First-principles data

With optB88-vdW, we obtain for the (110) surface of cubic Ir2MgSi (Fm-3m) (6.3 Å thick film) (remark: doubtful: it includes the strain energy of another functional's geometry) a surface formation energy of 1.34 J m-2.

Calculations on the (11-20) surface of trigonal LaCaNaI6 (P312) (4.0 Å thick film) with PET-OMat-S+D3(BJ) (machine-learned potential) yield a surface formation energy of 0.29 J m-2.

Calculations on the (001) surface of fcc strontium (12.0 Å thick film) with revPBE (remark: doubtful: it includes the strain energy of another functional's geometry) yield a surface formation energy of 0.32 J m-2.

With LDA, we obtain for the (010) surface of orthorhombic GeSiO4 (Cmmm) (6.1 Å thick film) (remark: doubtful: it includes the strain energy of another functional's geometry) a surface formation energy of 1.24 J m-2.

Calculations on the (11-20) surface of hexagonal GaTi2As3 (P-6m2) (5.4 Å thick film) with r2SCAN (remark: doubtful: it includes the strain energy of another functional's geometry) yield a surface formation energy of 0.89 J m-2.

Calculations on the (11-20) surface of MnFeNi (P3m1) (4.9 Å film) with PBE (remark: doubtful: it includes the strain energy of another functional's geometry) yield a surface formation energy of 2.83 J m-2.

With PBEsol, we obtain for the (101) surface of tetragonal CuO (copper(II) oxide) (P42/mmc) (7.6 Å thick film) a surface formation energy of 0.77 J m-2.

Calculations on the (10-10) surface of hexagonal PdBi (P63/mmc) (7.4 Å thick film) with PBE (remark: doubtful: it includes the strain energy of another functional's geometry) yield a surface formation energy of 0.66 J m-2.

With PET-OMAD-S (machine-learned potential), we obtain for the (100) surface of orthorhombic AlGa2Sb3 (Imm2) (4.3 Å thick film) a surface formation energy of 0.49 J m-2.

Calculations on the (11-20) surface of BaCaF4 (R-3m) (4.2 Å film) with PBE yield a surface formation energy of 0.30 J m-2.

Calculations on the (100) surface of Al3NAs2 (I-4m2) (3.8 Å film) with revTPSS (remark: doubtful: it includes the strain energy of another functional's geometry) yield a surface formation energy of 0.64 J m-2.

Calculations on the (101) surface of tetragonal Ru5NbTi4 (P4/m) (5.6 Å thick film) with r2SCAN+rVV10 (remark: doubtful: it includes the strain energy of another functional's geometry) yield a surface formation energy of 3.26 J m-2.

With PBEsol, we obtain for the (11-20) surface of trigonal YLa3O6 (P3m1) (3.8 Å thick film) a surface formation energy of 0.96 J m-2.

Calculations on the (11-20) surface of trigonal WRuN2 (P3m1) (8.5 Å thick film) with LDA yield a surface formation energy of 1.73 J m-2.

With r2SCAN+rVV10, we obtain for the (100) surface of monoclinic Nb2CN (C2/m) (13.4 Å thick film) (remark: doubtful: it includes the strain energy of another functional's geometry) a surface formation energy of 1.69 J m-2.

Calculations on the (10-10) surface of trigonal AgKBr2 (P-3m1) (11.0 Å thick film) with PBE+D3 (remark: doubtful: it includes the strain energy of another functional's geometry) yield a surface formation energy of 0.25 J m-2.